PBEsol+D3(BJ) predicts that MgHgZn2Se2S2 [Cm, monoclinic] (remark: doubtful: it includes the strain energy of another functional's geometry) has a ΔH_mix relative to MgHgZn2Se4 (Cm) and MgHgZn2S4 (Cm) of -1.702 meV/atom.